## Pu₃Sb (space group Pm3̄m)
r2SCAN+rVV10 results
shortest Pu–Pu distance: 3.34 Å
first-neighbor distance r(Pu–Sb): 3.34 Å

## ordered BaGa₃.₅Al₀.₅ (space group P4̄m2)
r²SCAN results
B0: 55 GPa

## MnMgLa₂O₆ (space group R3̄)
r2SCAN+U results
theoretical density: 6.45 g/cc

## AuNiO₂ (space group P6₃/mmc)
r2SCAN+U results
G: 49.5 GPa
Young's modulus (Y): 135 GPa
Poisson ratio (ν): 0.37
theoretical density: 10.3 g/cc
bulk modulus B: 158 GPa
universal anisotropic index: 2.0